crystal & symmetry & theory & bulk modulus B_0 [GPa] \\
\hline
Mn2Fe5Co & P3m1 & r²SCAN & 317 \\
CuAg3Zn2Si2S8 & C2 & GGA-PBEsol & 77 \\
Na2LiWO3F3 & R3 & GGA-PBEsol & 50 \\
Mg5LaY2 & I4/mmm & GGA-PBEsol & 41 \\
Y3CuAl5 & P-62m & GGA-PBEsol & 84 \\
ordered Ta0.25Nb0.75W & Pmmm & HISS & 263 \\
CoNiAu2Sn8 & I4/mmm & HSE06 & 85 \\
Sc5TiIn6 & Immm & MACE-MPA-0 (machine-learned potential) & 65 \\